DFT results

formula; case; theory; remark; vertical +2-to-+1 level measured from the valence band maximum of 4H-SiC [eV]; energy gained by relaxing the defect in charge state +1 from the geometry of charge state +2 [eV]; mass-weighted structural difference between the equilibrium geometries in charge states +2 and +1 [amu^½ Å]
O vacancy near the interface of nitrided SiO2 on 4H-SiC(11-20); distance to interface 1 = 2.0 Å, in a-SiO2, Si coordination number 2; hybrid DFT (HSE06); "one site in one model; a metastable level; this method missed its lab check"; 2.89; 2.30; 3.1